{"formula": "clean Ag(111) surface after uptake of 1.2 N atoms/nm²", "case": "surface unit cell of 0.86 nm²", "xc": "r²SCAN+rVV10", "remark": "this method missed its lab check on level shifts", "WF [eV]": 4.85, "work-function difference, modified minus unmodified surface [eV]": 0.35}